First-principles data

- clean NiSi(010) surface (indexed in Pnma with b as the shortest axis), surface Ni atom (bonded to 6 Si, and to Ru of the adsorbate; 1.3 Å below the adsorbate-free surface's top heavy atom) beside intact adsorbed Ru(EtCp)2, adsorption density 0.44 nm⁻²: PBEsol ΔSCF on r²SCAN+rVV10 geometries (remark: its lab check passed, but had no case like this; the thin slab distorts; the surface is metastable, as it has a lower form; partly dissociated, with a bond stretched by over 18%) Ni 2p3/2 CLS relative to the substrate component -0.33 eV